DFT results

ScZrTcRu in F-43m / DFT-PBEsol / E_f: -0.39 eV/atom
K2MgZrMo4O16 in C2/m / r²SCAN+rVV10 / E_f: -2.48 eV/atom